{"formula": "zinc blende Si₀.₅Ge₀.₅", "case": "H interstitial (Hᵢ), an ordered alloy, charge -1, C3v symmetry, local vibrational mode: the 3rd highest of 3, mostly of atoms other than the defect's H, 2-fold degenerate", "xc": "RPBE at r2SCAN's lattice", "harmonic wavenumber for a supercell of 64 lattice sites with single-k-point sampling [1/cm]": 421}
{"formula": "SF₄/α-cristobalite SiO₂(101), single-silanol density 4.9 nm⁻²", "case": "adsorbed without dissociation, 0.61/nm²", "xc": "r2SCAN+rVV10", "Bader charge on the adsorbate (net, positive for electron loss) [e]": -0.02, "adsorption-induced vacuum level shift [eV]": -0.03}